Simulation summary

Formula & Case & Theory & Remark & Result \\
\hline
clean Ru(0001) & reaction HfCl4 → HfCl3* + Cl* at a full inhibitor layer of 1,2-ethanedithiol (bound by ethanedithiol → C2H5S2* + ½ H2; 3.2 per nm²), less one molecule per cell,, 1.57 nm² periodic slab, gas held at 10 Pa & transition-state theory on r2SCAN+rVV10 & not checked against measurements; from a constrained structure, not a true saddle; with estimated vibrations & activation energy of the reaction from the adsorbed state, from the local Arrhenius slope at 250 °C 0.17 eV; log10 of the frequency factor for reaction of the adsorbed molecule in s⁻¹ at 250 °C 13.1; log10 of the rate constant from the adsorbed state in s⁻¹ at 250 °C 11.4; log10 of the reverse rate constant in s⁻¹ at 250 °C 9.7; log10 of the gross forward rate per site in s⁻¹ at 250 °C, not corrected for the reverse reaction 4.1 \\
amorphous HfO2 with 6.7 OH/nm² & reaction O-[C4H12NSi]* + Hf(NMe2)4 → O-Hf(NMe2)3* + [C4H12NSi]NMe2 (Hf(NMe2)4 = tetrakis(dimethylamido)hafnium) at a full inhibitor layer of bis(dimethylamino)dimethylsilane (bound by SiMe2(NMe2)2 + H* → SiC4H12N* + C2H7N; 1.7 per nm²), 1.19 nm² periodic slab, gas held at 10 Pa & transition-state theory on ωB97M-V//r2SCAN+rVV10 & not checked against measurements; a higher saddle may lie on the way; an unconfirmed saddle; one patch of a glass that a learned potential made; other bonds change too; with estimated vibrations & log₁₀ of the net reaction rate per surface site (s⁻¹) at 150 °C, side reactions ignored -15.0; log₁₀ of the net reaction rate per surface site (s⁻¹) at 250 °C, side reactions ignored -13.5; log₁₀ of the net reaction rate per surface site (s⁻¹) at 350 °C, side reactions ignored -12.4 \\
clean (100) surface of TiC & reaction Ru(tmm)(CO)3 → Ru(tmm)(CO)2* + CO* (Ru(tmm)(CO)3 = tricarbonyl(trimethylenemethane)ruthenium), slab cell with a surface area of 1.21 nm² & r2SCAN+rVV10 & not checked against measurements & ΔE, separated reactants → adsorbed products, annealed surface -1.46 eV \\
amorphous Al2O3 with 7.2 OH/nm² & reaction C8H17S* + H2 → OctSH + H* at a full inhibitor layer of 1-octanethiol (bound by OctSH + OH* → C8H17S* + H2O; 4.5 per nm²), slab cell with a surface area of 1.11 nm² & HSE06-D3(BJ)//r2SCAN+rVV10 & r2SCAN+rVV10 missed its lab check on layers' densities and losses; one patch of a glass that a learned potential made; the slab has a lower form & activation barrier from the adsorbed state 1.49 eV; TS energy relative to separated reactants 1.43 eV; ΔEr for forming the adsorbed products from the non-interacting reactants 0.75 eV; reaction energy from the separated reactants to the separated products 1.68 eV; by-product desorption energy 0.94 eV \\